Computed values

Q: What does r²SCAN give for the (10-11) face of alpha-gallium oxide?
A: The specific surface energy is 1.62 J/m^2.

Q: What does r²SCAN give for Nb2FeAl3 (P63/mmc)?
A: The formation energy is -0.41 eV/atom.